Computed values

When La7Zr (space group Fm-3m) is calculated with r²SCAN, the electron occupation of the 5d subshell per lanthanum atom is 2.4, the occupied La 5d band center relative to the Fermi level is -0.96 eV, the electron occupation of the 4f subshell per lanthanum atom is 0.1, the occupied La 4f band center relative to the Fermi level is -0.60 eV, the electron occupation of the 4d subshell per zirconium atom is 2.7 and the occupied Zr 4d band center relative to the Fermi level is -0.86 eV.